Simulation summary

reduced-density amorphous InGaZnO₄ (ρ = 4.75 g cm⁻³), O atom (of a hydroxyl; neighbours Zn at 1.91 Å (which has 4 O), In at 2.26 Å (4 O); H at 0.977 Å; 0.98 Å from the defect) at interstitial H (charge -1; as a hydroxyl; nearest metals Zn at 2.3 Å, Ga at 2.3 Å, In at 2.6 Å, In at 2.8 Å and In at 2.8 Å)
functional: r2SCAN ΔSCF
remark: a learned potential made the glass; it may ionize in a larger cell; metals trap two of the electrons, and in HSE06 such forms are almost never as stable as charge +1; includes a lasting rearrangement of the glass; without the cell's charged background, about 0.2 eV higher per unit of positive charge
O 1s chemical shift in binding energy, referenced to the average of all O sites in the defect-free film: -0.10 eV